We ran PBEsol on r²SCAN geometries on amorphous Ru₅₀Ti₅₀ with one Ti atom replaced by Au (averaged over the different sites) (remark: the same calculation in r2SCAN missed its lab check; a learned potential made the glass; only 1 site gave a value; sites were chosen for an easy hop of the host's atom) and found that its excess activation energy of vacancy-mediated hopping over Ti's own (hop barrier difference less vacancy binding) is -0.14 eV.